## monoclinic Cd₃Hg₃Se₂TeS₃ (space group Cm)
hybrid DFT (HSE06) results
remark: doubtful: it includes the strain energy of another functional's geometry
energy of mixing ΔE_mix (reference states: Cd₃Hg₃Se₂Te₄ and Cd₃Hg₃Se₂S₄, both in space group Cm): 18.92 meV per atom